{"formula": "intermetallic ReNi2", "sg": "Cmcm", "xc": "DFT-PBEsol", "cell volume per atom [Å^3/atom]": 11.7}